| Crystal | Case | Functional | Remark | Core-level O 1s binding energy (from the vacuum level of the adsorbate-free surface, calibrated to one measured line) [eV] | Core-level O 1s binding-energy shift (relative to the substrate's own line) [eV] | Initial-state part of the O 1s shift (relative to the substrate's own line) [eV] | Final-state (screening) part of the O 1s shift (relative to the substrate's own line) [eV] |
|---|---|---|---|---|---|---|---|
| α-cristobalite SiO2(101) surface with 4.9 single silanol groups per nm² | O atom (in C8H21HfN2O; bonded to H and Hf; accepting an H bond from O) of the adsorbed product of the step O-Hf(NEt2)3* + H2O → O-Hf(NEt2)2(OH)* + HNEt2 (earlier: Hf(NEt2)4 binds at O-H and loses NEt2 as HNEt2), surface concentration Γ = 0.61 nm⁻² | r2SCAN ΔSCF on r2SCAN+rVV10 geometries | its lab check passed, but had no case like this; the product may have lower forms | 537.05 | -0.92 | -0.73 | -0.19 |